Simulation summary

r²SCAN predicts that an O atom (neighbours Ga at 1.88 Å (which has 4 O), Ga at 1.92 Å (5 O), In at 2.11 Å (4 O); 3.41 Å from the defect) at an O vacancy (charge 0; the missing O was bonded to 2 In and 2 Zn; nearest metals In at 1.8 Å, In at 2.2 Å, Zn at 2.5 Å and Zn at 2.6 Å) in amorphous InGaZnO4 of low density (5.24 g/cm³) (remark: not checked against measurements; a learned potential made the glass; with the core hole its sign may differ) has an O 1s XPS binding energy shift (initial-state approximation) referenced to the mean of all O sites in the defect-free film of 0.02 eV and a ΔE_B(O 1s, initial state) with respect to the same site in the defect-free cell of -1.10 eV.